H-terminated 4H-SiC(11-20), neutral S atom on C's site, lateral cell size 1.07 nm² by rev-vdW-DF2//r2SCAN+rVV10 (remark: r2SCAN+rVV10 missed its lab check; includes a rearrangement of the surface) => segregation energy from the fifth atomic layer to the fourth atomic layer (negative if favourable) -0.01 eV